First-principles data

compound & space group & case & functional & remark & result \\
\hline
MgBr₂ (magnesium bromide) & P3̄m1 & temperature: 300 & Boltzmann equation in r2SCAN+U+rVV10 & - & average lattice thermal conductivity at 300 K (r2SCAN+U) 4.45 W m-1 K-1; lattice thermal conductivity along the least conductive direction at 300 K (BTE, r2SCAN+U) 0.95 W m-1 K-1; lattice thermal conductivity anisotropy κ_max/κ_min at 300 K (r2SCAN+U, BTE) 6.52; mean relative phonon linewidth at 300 K (BTE, r2SCAN+U) 4.17 %; wave-like tunneling fraction of the lattice thermal conductivity at 300 K from the Boltzmann transport equation with r2SCAN+U 2.11 % \\
Ni₄SnGeO₈ & Immm & temperature: 300 & Boltzmann equation in r2SCAN+U & without scattering by spins & average lattice thermal conductivity at 300 K (r2SCAN+U) 10.45 W m-1 K-1; lattice thermal conductivity along the least conductive direction at 300 K (BTE, r2SCAN+U) 8.07 W m-1 K-1; lattice thermal conductivity anisotropy κ_max/κ_min at 300 K (r2SCAN+U, BTE) 1.81 \\
NiAu2GeO4 & P2/c & temperature: 300 & Boltzmann equation in r2SCAN+U & without scattering by spins & average lattice thermal conductivity at 300 K (r2SCAN+U) 15.19 W m-1 K-1; lattice thermal conductivity along the least conductive direction at 300 K (BTE, r2SCAN+U) 11.84 W m-1 K-1; lattice thermal conductivity anisotropy κ_max/κ_min at 300 K (r2SCAN+U, BTE) 1.72 \\
HfSnO4 & P2/c & temperature: 300 & Boltzmann equation in r2SCAN+U & - & average lattice thermal conductivity at 300 K (r2SCAN+U) 15.8 W m-1 K-1; lattice thermal conductivity along the least conductive direction at 300 K (BTE, r2SCAN+U) 12.33 W m-1 K-1; lattice thermal conductivity anisotropy κ_max/κ_min at 300 K (r2SCAN+U, BTE) 1.50; mean relative phonon linewidth at 300 K (BTE, r2SCAN+U) 1.09 %; wave-like tunneling fraction of the lattice thermal conductivity at 300 K from the Boltzmann transport equation with r2SCAN+U 1.94 % \\